Q: What does r2SCAN meta-GGA give for a neutral Mo vacancy defect in 2H-molybdenum disulphide (under +2% of biaxial strain in the (0001) plane, 24-atom cell) (remark: doubtful)?
A: The net spin moment of the cell is 1.938 μB and the largest spin moment on one atom is 0.242 μB.